Computed values

| Formula | Space group | Method | Result |
|---|---|---|---|
| MgNi₄Ga₈ | I4/mmm | r2SCAN meta-GGA | interband ε2 (0.5 eV) 64; interband ε2 (0.75 eV) 71; interband ε2 (1 eV) 48; interband ε2 (1.25 eV) 35; interband ε2 (1.5 eV) 29; interband ε2 (2 eV) 18 |
| LuNi₂O₄ | Fd3̄m | r2SCAN+U | interband ε2 (0.5 eV) 14; interband ε2 (0.75 eV) 7.5; interband ε2 (1 eV) 3.2; interband ε2 (1.25 eV) 0.04; interband ε2 (1.5 eV) 0.17; interband ε2 (2 eV) 6.3 |
| BiAs | R3m | r2SCAN+rVV10 | interband ε2 (3 eV) 16; interband ε2 (5 eV) 3.8 |
| ScMn₂SiC | Cmcm | r2SCAN meta-GGA | interband ε2 (0.5 eV) 40; interband ε2 (0.75 eV) 31; interband ε2 (1 eV) 29; interband ε2 (1.25 eV) 26; interband ε2 (1.5 eV) 20; interband ε2 (2 eV) 20 |